| Formula | Space group | Case | Theory | Remark | Result |
|---|---|---|---|---|---|
| hexagonal AsBaGe | P-6m2 | (11-20) face, 9.2 Å thick film | HSE06 | - | average DOS within approximately ±0.2 eV of the Fermi level 0.313 states/eV per atom |
| tetragonal HfRu3Sc2 | P4/mmm | (101) face, 9.1 Å thick film | rev-vdW-DF2 | - | average DOS within approximately ±0.2 eV of the Fermi level 0.800 states/eV per atom |
| orthorhombic AlHf2Nb | Cmcm | - | WC | - | average DOS within approximately ±0.2 eV of the Fermi level 0.819 states/eV per atom |
| AgAu8Zn6 | - | (0001)-oriented film, ~11 Å thick, indexed on the ordered crystal's axes | HISS | - | average DOS within approximately ±0.2 eV of the Fermi level 0.244 states/eV per atom |
| monoclinic AgF5K | C2/m | (100) face, 12.7 Å thick film | GGA-PBEsol | - | average DOS within approximately ±0.2 eV of the Fermi level 0.074 states/eV per atom |
| tetragonal PdV | P4/nmm | (100) face, 18.3 Å thick film | r²SCAN | doubtful: a missing or small moment may come from starting with too little spin, or none | average DOS within approximately ±0.2 eV of the Fermi level 1.079 states/eV per atom |
| WAs2 | C2/m | - | TASK | - | average DOS within approximately ±0.2 eV of the Fermi level 0.331 states/eV per atom |
| IrPd2Sn4 | R-3m | - | r²SCAN | - | average DOS within approximately ±0.2 eV of the Fermi level 0.324 states/eV per atom |
| W3Mo | I4/mmm | (100) surface, 11.1 Å film | r²SCAN | - | average DOS within approximately ±0.2 eV of the Fermi level 0.666 states/eV per atom |
| ScPdAuAg | I-4m2 | (100) surface, 4.0 Å film | GGA-PBEsol | doubtful | average DOS within approximately ±0.2 eV of the Fermi level 0.541 states/eV per atom |
| Zr4CSb2As | - | (11-20) film, about 7 Å thick, with Sn for the outermost Sb | HSE06 | - | average DOS within approximately ±0.2 eV of the Fermi level 0.643 states/eV per atom |
| orthorhombic AlCo2Tb2 | Immm | (100) face, 4.0 Å thick film | GGA-PBEsol | - | average DOS within approximately ±0.2 eV of the Fermi level 3.417 states/eV per atom; DOS spin polarization near EF -83.70 %; largest on-site spin moment 5.834 Bohr magnetons |